Calculated properties

With MACE-MPA-0 (machine-learned potential), we obtain for Zn$_2$AgPd (No. 225) a G$_{VRH}$ of 24.34 GPa, a VRH-averaged elastic modulus E of 67.87 GPa, a single-crystal elastic constant C11 of 113.3 GPa, a single-crystal elastic constant C12 of 103.6 GPa, a single-crystal elastic constant C44 of 59.89 GPa and an isotropic Poisson ratio (VRH) of 0.394.
Calculations on Cu$_3$SbTe$_4$ (No. 121) with PET-OMat-S (machine-learned potential) yield a G$_{VRH}$ of 14.31 GPa, a VRH-averaged elastic modulus E of 39.21 GPa, a single-crystal elastic constant C11 of 64.78 GPa, a single-crystal elastic constant C12 of 43.12 GPa, a single-crystal elastic constant C13 of 43.45 GPa and a single-crystal elastic constant C33 of 61.03 GPa.
With SevenNet-l3i5 (machine-learned potential), we obtain for Cu2HgSiSSe3 (Cm) a G$_{VRH}$ of 20.13 GPa, a VRH-averaged elastic modulus E of 54.26 GPa, an isotropic Poisson ratio (VRH) of 0.348, a v$_L$ (polycrystal) of 3.857 km/s, a shear sound speed (polycrystalline) of 1.864 km/s and a Debye temperature from elastic constants of 221.3 K.
With PET-MAD-S 1.6 (machine-learned potential), we obtain for InY$_4$SeS$_2$ (No. 119) a G$_{VRH}$ of 32.72 GPa, a VRH-averaged elastic modulus E of 84.94 GPa, a highest Γ-point phonon frequency of the simulation cell of 249.9 cm⁻¹, an energy of mixing ΔE$_{mix}$ (reference states: Y$_4$InSe$_3$ and Y$_4$InS$_3$, both in space group I4/mmm) of 3.824 meV/atom, an isotropic Poisson ratio (VRH) of 0.298 and a v$_L$ (polycrystal) of 4.674 km/s.
With EAM (force field), we obtain for Ni5Au4 (I4/mmm) a G$_{VRH}$ of 35.30 GPa, a VRH-averaged elastic modulus E of 97.52 GPa, a single-crystal elastic constant C11 of 202.9 GPa, a single-crystal elastic constant C12 of 84.22 GPa, a single-crystal elastic constant C13 of 122.5 GPa and a single-crystal elastic constant C33 of 166.4 GPa.
With PET-OMAD-S (machine-learned potential), we obtain for Ti$_4$CSb$_2$ (No. 139) a G$_{VRH}$ of 39.34 GPa, a VRH-averaged elastic modulus E of 104.9 GPa, a single-crystal elastic constant C11 of 180.3 GPa, a single-crystal elastic constant C12 of 72.17 GPa, a single-crystal elastic constant C13 of 49.60 GPa and a single-crystal elastic constant C33 of 239.8 GPa.
Calculations on ZnGePAs (No. 9) with MACE-MPA-0 (machine-learned potential) yield a G$_{VRH}$ of 31.34 GPa, a VRH-averaged elastic modulus E of 81.88 GPa, an isotropic Poisson ratio (VRH) of 0.306, a v$_L$ (polycrystal) of 4.926 km/s, a shear sound speed (polycrystalline) of 2.603 km/s and a Debye temperature from elastic constants of 309.7 K.
Calculations on AgZrHfMg (No. 99) with MACE-MPA-0 (machine-learned potential) yield a G$_{VRH}$ of 39.52 GPa, a VRH-averaged elastic modulus E of 100.6 GPa, a single-crystal elastic constant C11 of 142.7 GPa, a single-crystal elastic constant C12 of 32.82 GPa, a single-crystal elastic constant C13 of 59.62 GPa and a single-crystal elastic constant C33 of 84.80 GPa.
With HSE06, we obtain for IrSc$_2$Lu$_4$O$_{12}$ (No. 1) a G$_{VRH}$ of 73.01 GPa, a VRH-averaged elastic modulus E of 190.4 GPa, a largest single-site spin moment (m$_{max}$) of 1.462 μ_B, an energy of mixing ΔE$_{mix}$ (reference states: Sc$_6$IrO$_{12}$ and Lu$_6$IrO$_{12}$, both in space group R-3) of 5.552 meV/atom, an isotropic Poisson ratio (VRH) of 0.304 and a v$_L$ (polycrystal) of 5.583 km/s.
Calculations on Sc2NiAl (P4/mmm) with SevenNet-0 (machine-learned potential) yield a G$_{VRH}$ of 22.56 GPa, a VRH-averaged elastic modulus E of 61.21 GPa, a single-crystal elastic constant C11 of 102.8 GPa, a single-crystal elastic constant C12 of 70.54 GPa, a single-crystal elastic constant C13 of 62.10 GPa and a single-crystal elastic constant C33 of 70.48 GPa.
With SevenNet-0 (machine-learned potential), we obtain for Pd$_3$RuSc$_4$ (No. 123) a G$_{VRH}$ of 15.63 GPa, a VRH-averaged elastic modulus E of 45.01 GPa, a single-crystal elastic constant C11 of 142.1 GPa, a single-crystal elastic constant C12 of 111.7 GPa, a single-crystal elastic constant C13 of 117.4 GPa and a single-crystal elastic constant C33 of 140.5 GPa.
Calculations on SrBaSb$_2$O$_7$ (No. 38) with MACE-MPA-0 (machine-learned potential) yield a G$_{VRH}$ of 44.82 GPa, a VRH-averaged elastic modulus E of 117.8 GPa, a highest Γ-point phonon frequency of the simulation cell of 726.0 cm⁻¹, an isotropic Poisson ratio (VRH) of 0.315, a v$_L$ (polycrystal) of 5.380 km/s and a shear sound speed (polycrystalline) of 2.798 km/s.
With PET-MAD-S 1.6 (machine-learned potential), we obtain for Tl$_2$PdBr$_4$Cl$_2$ (No. 139) a G$_{VRH}$ of 8.55 GPa, a VRH-averaged elastic modulus E of 22.10 GPa, a highest Γ-point phonon frequency of the simulation cell of 332.1 cm⁻¹, an isotropic Poisson ratio (VRH) of 0.292, a v$_L$ (polycrystal) of 2.241 km/s and a shear sound speed (polycrystalline) of 1.215 km/s.
With PET-OMat-S (machine-learned potential), we obtain for HfTa2WC4 (Cm) a G$_{VRH}$ of 178.9 GPa, a VRH-averaged elastic modulus E of 447.4 GPa, a highest Γ-point phonon frequency of the simulation cell of 681.4 cm⁻¹, an isotropic Poisson ratio (VRH) of 0.250, a v$_L$ (polycrystal) of 6.153 km/s and a shear sound speed (polycrystalline) of 3.553 km/s.
Calculations on SnSrBaO$_4$ (No. 36) with rigid-ion Morse (force field) (remark: doubtful) yield a G$_{VRH}$ of 52.15 GPa, a VRH-averaged elastic modulus E of 134.1 GPa, a highest Γ-point phonon frequency of the simulation cell of 835.3 cm⁻¹, an energy of mixing ΔE$_{mix}$ (reference states: Sr$_2$SnO$_4$ and Ba$_2$SnO$_4$, both in space group Cmce) of 8.949 meV/atom, an isotropic Poisson ratio (VRH) of 0.286 and a v$_L$ (polycrystal) of 5.318 km/s.
Calculations on WTi3Mo2C6 (C2/m) with SevenNet-0 (machine-learned potential) yield a G$_{VRH}$ of 83.81 GPa, a VRH-averaged elastic modulus E of 229.0 GPa, an isotropic Poisson ratio (VRH) of 0.366, a v$_L$ (polycrystal) of 7.080 km/s, a shear sound speed (polycrystalline) of 3.251 km/s and a Debye temperature from elastic constants of 500.9 K.
Calculations on Zr6VGa2 (P-62m) with MACE-MPA-0 (machine-learned potential) yield a G$_{VRH}$ of 33.47 GPa, a VRH-averaged elastic modulus E of 89.31 GPa, a single-crystal elastic constant C11 of 140.8 GPa, a single-crystal elastic constant C12 of 61.65 GPa, a single-crystal elastic constant C13 of 80.68 GPa and a single-crystal elastic constant C33 of 93.00 GPa.
With MACE-MPA-0 (machine-learned potential), we obtain for AuSrSbTe$_3$ (No. 11) a G$_{VRH}$ of 12.06 GPa, a VRH-averaged elastic modulus E of 31.10 GPa, an isotropic Poisson ratio (VRH) of 0.289, a v$_L$ (polycrystal) of 2.469 km/s, a shear sound speed (polycrystalline) of 1.345 km/s and a Debye temperature from elastic constants of 139.6 K.
With PET-OMat-S (machine-learned potential), we obtain for Al$_2$VHf$_3$C$_2$ (No. 156) a G$_{VRH}$ of 99.61 GPa, a VRH-averaged elastic modulus E of 242.2 GPa, a single-crystal elastic constant C11 of 274.1 GPa, a single-crystal elastic constant C12 of 76.55 GPa, a single-crystal elastic constant C13 of 77.97 GPa and a single-crystal elastic constant C33 of 266.2 GPa.
Calculations on Sc3CoAu2 (P4/mmm) with PET-OMat-S (machine-learned potential) yield a G$_{VRH}$ of 40.98 GPa, a VRH-averaged elastic modulus E of 109.2 GPa, a single-crystal elastic constant C11 of 150.2 GPa, a single-crystal elastic constant C12 of 84.27 GPa, a single-crystal elastic constant C13 of 88.66 GPa and a single-crystal elastic constant C33 of 149.6 GPa.
With PET-MAD-S 1.6+D3(BJ) (machine-learned potential), we obtain for Ag2MgSiTe3S (Cm) a G$_{VRH}$ of 14.44 GPa, a VRH-averaged elastic modulus E of 39.35 GPa, a highest Γ-point phonon frequency of the simulation cell of 450.4 cm⁻¹, an energy of mixing ΔE$_{mix}$ (reference states: MgAg$_2$SiTe$_4$ and MgAg$_2$SiS$_4$, both in space group I-42m) of 18.27 meV/atom, an isotropic Poisson ratio (VRH) of 0.363 and a v$_L$ (polycrystal) of 3.633 km/s.
Calculations on Ga$_5$In$_2$AlAs$_7$Sb (No. 6) with MACE-MPA-0+D3(BJ) (machine-learned potential) yield a G$_{VRH}$ of 25.96 GPa, a VRH-averaged elastic modulus E of 68.42 GPa, a highest Γ-point phonon frequency of the simulation cell of 342.4 cm⁻¹, an energy of mixing ΔE$_{mix}$ (reference states: In$_3$Ga$_5$As$_7$Sb and Al$_3$Ga$_5$As$_7$Sb, both in space group Pm) of 6.507 meV/atom, an isotropic Poisson ratio (VRH) of 0.318 and a Vickers hardness H$_V$ from an empirical formula of 3.920 GPa.
Calculations on AlRuCa$_2$O$_6$ (No. 225) with r2SCAN (remark: not the ground state) yield a G$_{VRH}$ of 110.0 GPa, a VRH-averaged elastic modulus E of 277.4 GPa, a single-crystal elastic constant C11 of 346.8 GPa, a single-crystal elastic constant C12 of 116.0 GPa, a single-crystal elastic constant C44 of 106.6 GPa and a largest single-site spin moment (m$_{max}$) of 1.710 μ_B.
Calculations on CdZnAg$_4$Si$_2$S$_4$Se$_4$ (No. 1) with MACE-MPA-0 (machine-learned potential) yield a G$_{VRH}$ of 14.86 GPa, a VRH-averaged elastic modulus E of 40.49 GPa, a highest Γ-point phonon frequency of the simulation cell of 465.8 cm⁻¹, an energy of mixing ΔE$_{mix}$ (reference states: Ag$_2$ZnSiS$_2$Se$_2$ and Ag$_2$CdSiS$_2$Se$_2$, both in space group C2) of 4.325 meV/atom, an isotropic Poisson ratio (VRH) of 0.362 and a v$_L$ (polycrystal) of 3.787 km/s.
Calculations on K$_2$CsBr$_3$ (No. 139) with HSE06 yield a G$_{VRH}$ of 6.48 GPa, a VRH-averaged elastic modulus E of 16.58 GPa, a single-crystal elastic constant C11 of 20.52 GPa, a single-crystal elastic constant C12 of 12.27 GPa, a single-crystal elastic constant C13 of 4.61 GPa and a single-crystal elastic constant C33 of 28.35 GPa.
With PET-OMat-S+D3(BJ) (machine-learned potential), we obtain for InGaAl6P4As4 (Imm2) a G$_{VRH}$ of 39.87 GPa, a VRH-averaged elastic modulus E of 101.8 GPa, a highest Γ-point phonon frequency of the simulation cell of 421.6 cm⁻¹, an energy of mixing ΔE$_{mix}$ (reference states: InAl$_3$P$_2$As$_2$ and GaAl$_3$P$_2$As$_2$, both in space group Amm2) of 2.044 meV/atom, an isotropic Poisson ratio (VRH) of 0.276 and a Vickers hardness H$_V$ from an empirical formula of 6.020 GPa.
With MACE-MPA-0+D3(BJ) (machine-learned potential), we obtain for Sb2TeSeBr2 (Pm) a G$_{VRH}$ of 9.65 GPa, a VRH-averaged elastic modulus E of 24.98 GPa, an energy of mixing ΔE$_{mix}$ (reference states: SbTeBr and SbSeBr, both in space group P3m1) of 4.965 meV/atom and an isotropic Poisson ratio (VRH) of 0.294.
Calculations on NiCo$_7$ (No. 225) with MEAM (force field) yield a G$_{VRH}$ of 92.77 GPa, a VRH-averaged elastic modulus E of 242.6 GPa, a single-crystal elastic constant C11 of 308.6 GPa, a single-crystal elastic constant C12 of 161.0 GPa, a single-crystal elastic constant C44 of 108.1 GPa and a highest Γ-point phonon frequency of the simulation cell of 275.7 cm⁻¹.
Calculations on AlAuTa$_2$ (No. 139) with PET-MAD-S 1.6 (machine-learned potential) yield a G$_{VRH}$ of 54.85 GPa, a VRH-averaged elastic modulus E of 149.8 GPa and an isotropic Poisson ratio (VRH) of 0.365.
With r2SCAN, we obtain for Al$_2$MgSeS$_3$ (No. 8) a G$_{VRH}$ of 23.12 GPa, a VRH-averaged elastic modulus E of 59.52 GPa, an energy of mixing ΔE$_{mix}$ (reference states: MgAl$_2$Se$_4$ and MgAl$_2$S$_4$, both in space group I-42m) of 3.978 meV/atom, an isotropic Poisson ratio (VRH) of 0.287, a v$_L$ (polycrystal) of 5.397 km/s and a shear sound speed (polycrystalline) of 2.950 km/s.
With r²SCAN+D3(BJ), we obtain for BiSeCl (P21/m) a G$_{VRH}$ of 10.98 GPa, a VRH-averaged elastic modulus E of 28.00 GPa and an isotropic Poisson ratio (VRH) of 0.275.
Calculations on Ga6As5N (P31m) with PET-MAD-S 1.6 (machine-learned potential) yield a G$_{VRH}$ of 47.02 GPa, a VRH-averaged elastic modulus E of 116.9 GPa, a highest Γ-point phonon frequency of the simulation cell of 513.0 cm⁻¹, an energy of mixing ΔE$_{mix}$ (reference states: GaN and GaAs, both in space group P63mc) of 101.7 meV/atom, an isotropic Poisson ratio (VRH) of 0.243 and a Vickers hardness H$_V$ from an empirical formula of 7.101 GPa.